Calculated properties

Calculations on Ti2Cr6C4AsP3 (Cm) with PBEsol+DMFT yield a highest long-lived on-site d-electron moment in the paramagnetic (PM) phase of 1.018 μ_B, a largest instantaneous d-shell magnetic moment of 2.143 μ_B and a QP mass enhancement of 1.974.
With PBEsol+DMFT, we obtain for W2Co (#63) a highest long-lived on-site d-electron moment in the paramagnetic (PM) phase of 0.164 μ_B, a largest instantaneous d-shell magnetic moment of 1.489 μ_B and a QP mass enhancement of 1.209.
With PBEsol+DMFT, we obtain for LaFe2Sn (#194) (at the lattice parameters of LaFe2Ge) a highest long-lived on-site d-electron moment in the paramagnetic (PM) phase of 1.023 μ_B, a largest instantaneous d-shell magnetic moment of 1.941 μ_B and a QP mass enhancement of 2.540.
Calculations on Ba2SrFeO6 (#225) with PBEsol+DMFT yield a highest long-lived on-site d-electron moment in the paramagnetic (PM) phase of 2.694 μ_B and a largest instantaneous d-shell magnetic moment of 2.985 μ_B.
Calculations on YZrCo2 (#123) with PBEsol+DMFT yield a highest long-lived on-site d-electron moment in the paramagnetic (PM) phase of 0.388 μ_B, a largest instantaneous d-shell magnetic moment of 1.470 μ_B and a QP mass enhancement of 1.659.
With PBEsol+DMFT, we obtain for MnCoB2 (Pmc21) (at 2 GPa) a highest long-lived on-site d-electron moment in the paramagnetic (PM) phase of 0.902 μ_B, a largest instantaneous d-shell magnetic moment of 2.081 μ_B and a QP mass enhancement of 1.826.
Calculations on BaSrRh2O6 (#156) (+2.4% (0001) biaxial strain) with PBEsol+DMFT yield a highest long-lived on-site d-electron moment in the paramagnetic (PM) phase of 0.311 μ_B, a largest instantaneous d-shell magnetic moment of 1.384 μ_B and a QP mass enhancement of 1.220.
Calculations on Zr4Ir4FeCoNi2Al4 (#121) (+4.5% (001) biaxial strain) with PBEsol+DMFT yield a highest long-lived on-site d-electron moment in the paramagnetic (PM) phase of 0.843 μ_B, a largest instantaneous d-shell magnetic moment of 1.880 μ_B and a QP mass enhancement of 1.814.
Calculations on CrPt4 (#2) with PBEsol+DMFT yield a highest long-lived on-site d-electron moment in the paramagnetic (PM) phase of 2.897 μ_B and a largest instantaneous d-shell magnetic moment of 3.329 μ_B.
With PBEsol+DMFT, we obtain for Fe2As2O7 (#14) (at the lattice parameters of Fe2P2O7) a highest long-lived on-site d-electron moment in the paramagnetic (PM) phase of 3.834 μ_B and a largest instantaneous d-shell magnetic moment of 3.858 μ_B.
With PBEsol+DMFT, we obtain for PdNi3 (#139) a highest long-lived on-site d-electron moment in the paramagnetic (PM) phase of 0.463 μ_B, a largest instantaneous d-shell magnetic moment of 1.047 μ_B and a QP mass enhancement of 2.743.
With PBEsol+DMFT, we obtain for ZrWNbC3 (#156) a highest long-lived on-site d-electron moment in the paramagnetic (PM) phase of 0.000 μ_B, a largest instantaneous d-shell magnetic moment of 1.649 μ_B and a QP mass enhancement of 1.020.